DFT results

Within rev-vdW-DF2, BaPdAlSi2 in I4mm is found to have a formation energy of -0.47 eV/atom.